Simulation summary

According to r2SCAN-L, Sb4O2S2TeSe (P-1, no. 2) (P-1 order with 100% unlike pairs) has a directionally averaged hole effective mass (harmonic mean) of 0.562 m₀.

According to r2SCAN+D3(BJ)-ATM, C4H12F4O2Se2Sn2 (P-1) (-1.2% uniaxial strain along [100]) has a directionally averaged hole effective mass (harmonic mean) of 2.401 m₀.

According to PBEsol, GeHfO3 (Pm-3m, no. 221) (at 6 GPa) (remark: doubtful) has a directionally averaged hole effective mass (harmonic mean) of 1.617 m₀.

At the r2SCAN level, RbAgSiBr6 (P312, no. 149) (remark: doubtful) shows a directionally averaged hole effective mass (harmonic mean) of 3.541 m₀.